Computed values

* pristine (10-10) facet of Ru, ordered monolayer of the carboxylic acid C9H18O2 (R-COOH → RCOO* + ½ H2, R = octyl), surface density 4.36 molecules per nm², 1 in each cell: rev-vdW-DF2 (remark: this kind of calculation missed its lab check; such tilts were far too large) tilt angle of the tails relative to the surface normal 41 °
* bare monoclinic ZrO2(001) substrate, ordered monolayer of the thiol C10H5F17S (R-SH → RS* + H*, R = 1H,1H,2H,2H-perfluorodecyl, H* on a surface anion), surface density 3.73 molecules per nm², 1 in each cell: rev-vdW-DF2 (remark: this kind of calculation missed its lab check; such tilts were far too large) tilt angle of the tails relative to the surface normal 21 °
* bare Au(111), ordered monolayer of the alcohol C10H5F17O (R-OH → RO* + ½ H2, R = 1H,1H,2H,2H-perfluorodecyl), 3.43 molecules per nm², 1 per cell: rev-vdW-DF2 (remark: this kind of calculation missed its lab check; such tilts were far too large; without the herringbone reconstruction) tilt angle of the tails relative to the surface normal 36 °
* pristine (111) facet of Al, ordered monolayer of the carboxylic acid C9H18O2 (R-COOH → RCOO* + ½ H2, R = octyl), surface density 4.84 molecules per nm², 1 in each cell: rev-vdW-DF2 (remark: this kind of calculation missed its lab check; such tilts were far too large) tilt angle of the tails relative to the surface normal 35 °